Task: estimate the LAK on r²SCAN+rVV10 geometries result for 2H-MoTe2 (P63/mmc) with Nb on 2% of the Mo sites (2.6×10²⁰ cm⁻³) (bulk layered crystal, periodic array of neutral dopants, at the undoped r2SCAN+rVV10 lattice, no spin-orbit coupling) (remark: not checked against measurements).
Answer: energy of the VBM above the Fermi level for the undoped host at the same hole concentration, assuming rigid bands 0.081 eV and electronic density of states at EF from the undoped band structure, held rigid with the same number of valence band holes 5.9e+21 per eV per cm³

Q: What does TASK on r²SCAN geometries give for InSb:Si (F-43m, N_Si = 4.5×10²⁰ cm⁻³, 3.12% of Sb sites) (periodic dopant array, charge state q = 0, cell fixed to the undoped r2SCAN+rVV10 lattice, no SOC) (remark: not checked against measurements)?
A: The Fermi energy below the valence band edge for jellium doping of the pure host to the same hole density is 0.210 eV.

Q: What does TASK on r²SCAN geometries give for crystalline InAlP2 (P-4m2) with 6.8×10²⁰ cm⁻³ of Mg impurities at 6.25% In-site occupancy (ordered-alloy model without spin-orbit coupling, periodic arrangement of neutral dopant atoms, undoped bulk r2SCAN cell dimensions) (remark: not checked against measurements)?
A: The energy of the VBM above the Fermi level for the undoped host at the same hole concentration, assuming rigid bands is 0.220 eV and the electronic density of states at EF from the undoped band structure, held rigid with the same number of valence band holes is 6.5e+21 per eV per cm³.

Task: estimate the TASK on r²SCAN geometries result for AlP:Mg (F-43m, N_Mg = 7.6×10²⁰ cm⁻³, 3.12% of Al sites) (without spin-orbit coupling, periodic arrangement of neutral dopant atoms, undoped bulk r2SCAN cell dimensions) (remark: not checked against measurements).
Answer: E_VBM − EF 0.109 eV and EC − EF 2.566 eV

Task: estimate the LAK on r²SCAN geometries result for SiGe (F-43m) with V on 6.25% of the Ge sites (1.5×10²¹ cm⁻³) (ordered alloy, periodic array of neutral dopants, at the undoped r2SCAN lattice, no spin-orbit coupling) (remark: not checked against measurements).
Answer: Fermi energy below the valence band edge for jellium doping of the pure host to the same hole density 0.440 eV

Task: estimate the HSE06 on r²SCAN geometries result for GaP:Si (F-43m, N_Si = 7.7×10²⁰ cm⁻³, 3.12% of P sites) (without spin-orbit coupling, periodic arrangement of neutral dopant atoms, undoped bulk r2SCAN cell dimensions) (remark: not checked against measurements).
Answer: energy of the VBM above the Fermi level for the undoped host at the same hole concentration, assuming rigid bands 0.219 eV and electronic density of states at EF from the undoped band structure, held rigid with the same number of valence band holes 5.4e+21 per eV per cm³

Task: estimate the LAK on r²SCAN+rVV10 geometries result for γ-InSe (R3m) with Cd on 2% of the In sites (3.4×10²⁰ cm⁻³) (bulk layered crystal, periodic array of neutral dopants, site beside 3 Se and 1 In (in its layer's upper half, along z), at the undoped r2SCAN+rVV10 lattice, site symmetry 3m, no spin-orbit coupling) (remark: not checked against measurements; another form is close in energy, and other methods may prefer it).
Answer: Fermi energy below the valence band edge for jellium doping of the pure host to the same hole density 0.237 eV

Q: What does DFT-r2SCAN give for ZnSe (F-43m) with a substitutional phosphorus concentration of 1.4×10²¹ cm⁻³ (6.25% of the selenium sublattice) (without spin-orbit coupling, periodic arrangement of neutral dopant atoms, undoped bulk r2SCAN cell dimensions) (remark: not checked against measurements)?
A: The energy of the VBM above the Fermi level for the undoped host at the same hole concentration, assuming rigid bands is 0.225 eV and the electronic density of states at EF from the undoped band structure, held rigid with the same number of valence band holes is 9.5e+21 per eV per cm³.

Q: What does TASK on r²SCAN geometries give for GaAs:Ca (F-43m, N_Ca = 3.4×10²⁰ cm⁻³, 1.56% of Ga sites) (without spin-orbit coupling, periodic arrangement of neutral dopant atoms, undoped bulk r2SCAN cell dimensions) (remark: not checked against measurements)?
A: The E_VBM − EF is 0.112 eV and the EC − EF is 1.632 eV.

Q: What does LAK on r²SCAN geometries give for In-doped Si (Fd-3m, 3.9×10²⁰ cm⁻³, 0.781 at.% substitutional In) (without spin-orbit coupling, periodic arrangement of neutral dopant atoms, undoped bulk r2SCAN cell dimensions) (remark: not checked against measurements)?
A: The energy of the VBM above the Fermi level for the undoped host at the same hole concentration, assuming rigid bands is 0.163 eV and the electronic density of states at EF from the undoped band structure, held rigid with the same number of valence band holes is 3.7e+21 per eV per cm³.

Q: What does r²SCAN on r²SCAN+rVV10 geometries give for 2H-MoS2 (P63/mmc) with Sb on 2.08% of the S sites (7.7×10²⁰ cm⁻³) (bulk layered crystal, periodic array of neutral dopants, at the undoped r2SCAN+rVV10 lattice, no spin-orbit coupling) (remark: not checked against measurements)?
A: The E_VBM − EF is 0.344 eV and the EC − EF is 1.302 eV.

Q: What does HSE06 on r²SCAN geometries give for GaAs (F-43m) with Hg on 6.25% of the Ga sites (1.4×10²¹ cm⁻³) (periodic array of neutral dopants, at the undoped r2SCAN lattice, no spin-orbit coupling) (remark: not checked against measurements)?
A: The energy of the VBM above the Fermi level for the undoped host at the same hole concentration, assuming rigid bands is 0.354 eV and the electronic density of states at EF from the undoped band structure, held rigid with the same number of valence band holes is 6.2e+21 per eV per cm³.

Task: estimate the LAK on r²SCAN geometries result for BAs (F-43m) with a substitutional silicon concentration of 1.1×10²¹ cm⁻³ (3.12% of the arsenic sublattice) (without spin-orbit coupling, periodic arrangement of neutral dopant atoms, undoped bulk r2SCAN cell dimensions) (remark: not checked against measurements).
Answer: Fermi energy below the valence band edge for jellium doping of the pure host to the same hole density 0.385 eV

Q: What does LAK on r²SCAN geometries give for AlAs:Be (F-43m, N_Be = 6.8×10²⁰ cm⁻³, 3.12% of Al sites) (without spin-orbit coupling, periodic arrangement of neutral dopant atoms, undoped bulk r2SCAN cell dimensions) (remark: not checked against measurements)?
A: The E_VBM − EF is 0.144 eV and the EC − EF is 2.289 eV.

Q: What does TASK on r²SCAN geometries give for ZnSe (F-43m) with Na on 6.25% of the Zn sites (1.4×10²¹ cm⁻³) (periodic array of neutral dopants, at the undoped r2SCAN lattice, no spin-orbit coupling) (remark: not checked against measurements)?
A: The E_VBM − EF is 0.187 eV and the EC − EF is 3.117 eV.

Task: estimate the HSE06 on r²SCAN geometries result for CdTe (F-43m) with Cu on 6.25% of the Cd sites (9.0×10²⁰ cm⁻³) (periodic array of neutral dopants, at the undoped r2SCAN+rVV10 lattice, no spin-orbit coupling) (remark: not checked against measurements).
Answer: Fermi energy below the valence band edge for jellium doping of the pure host to the same hole density 0.209 eV